monoclinic Be₂Ge₅N₈ in No. 12 was studied in HSE06, where its calculated energy band gap equals 3.91 eV.
trigonal Ga₂AsTe in No. 164 was studied in HSE06, where its calculated direct gap Eg^dir equals 1.37 eV and its calculated band gap in the presence of spin-orbit coupling equals 0.84 eV.
InGa2N3 in Cmc21 was studied in the Wannier-Mott model (on r²SCAN's masses and permittivity) (remark: by the Wannier-Mott model), where its calculated electron–hole binding energy counted in the optical gap E_opt equals 0.03 eV.
rhombohedral LiInAlGeSb in No. 160 was studied in r²SCAN+rVV10, where its bulk modulus K equals 53 GPa.